Calculated properties

## Pt(111) surface with a 1/4 ML (2×2) oxygen overlayer in fcc hollow sites, C atom (in C9H15Pt; bonded to H, 2 C and Pt, and to Pt of the surface) of the adsorbed product of the step Pt(MeCp)Me3 → C9H15Pt* + H* (Pt(MeCp)Me3 dissociates at a C-H bond of the ring's methyl), coverage 0.94 per nm²
RPBE ΔSCF on r²SCAN+rVV10 geometries results
remark: its lab check passed, but had no case like this; the program warned about the relaxation's electronic state; the product may have lower forms
C 1s core-level binding energy relative to E_F (calibrated against one experimental peak): 284.17 eV

## (101) surface of α-cristobalite SiO2 with a single-silanol density of 4.9 nm⁻², C atom (in a molecule with no bond to the surface; bonded to 3 H and C) of intact adsorbed (1,3-cyclohexadiene)(methylcyclopentadienyl)iridium, coverage 0.61 per nm²
PBEsol ΔSCF on r²SCAN+rVV10 geometries results
remark: its lab check passed, but had no case like this
C 1s core-level binding energy (CLBE, from the surface's pre-adsorption vacuum level, aligned to one measured peak): 290.28 eV

## HfO2(001) (monoclinic, clean surface), C atom (in C3H10NSi; bonded to 3 H and Si; one of 3 alike) of reacted SiMe3(NHSiMe3) (split into C3H10NSi (on Hf) and C3H9Si (on O)), coverage 0.95 per nm²
PBEsol ΔSCF on r²SCAN+rVV10 geometries results
remark: its lab check passed, but had no case like this; the surface is metastable, as it has a lower form; other products may be lower
C 1s core-level binding energy (CLBE, from the surface's pre-adsorption vacuum level, aligned to one measured peak): 289.12 eV